DFT results

With DFT-r2SCAN, we obtain for La8RhCu2 [C2/m] an electrons per atom (filled shells, La 5d) of 2.3, a band centre from the Fermi level (filled shells, La 5d) of -1.32 eV, an electrons per atom (filled shells, La 4f) of 0.1, a band centre from the Fermi level (filled shells, La 4f) of -1.18 eV, an electrons per atom (filled shells, Rh 4d) of 8.3 and a band centre from the Fermi level (filled shells, Rh 4d) of -2.47 eV.